a dielectric-dependent hybrid + SOC gives β-Ga2O3/β-Al0.25In0.5Ga1.25O3 on β-Ga2O3(010) (remark: this method failed a lab check: barrier for holes) a ΔE_v (β-Ga2O3 relative to β-Al0.25In0.5Ga1.25O3) of -0.153 eV.